Computed values

HSE06 on r²SCAN geometries run on amorphous InGaZnO4 with a low mass density of 5.53 g cm⁻³, O atom (bonded to 1 In, 1 Ga and 1 Zn; 2.84 Å from the defect) at interstitial H (charge -1; as H on metal; nearest metals In at 1.8 Å, In at 2.0 Å, In at 3.3 Å, Zn at 3.4 Å and Ga at 3.4 Å) (remark: such values missed their lab check; a learned potential made the glass; usually not the lowest form at this charge) finished: quadrupole coupling C_Q of ¹⁷O = 4.85 MHz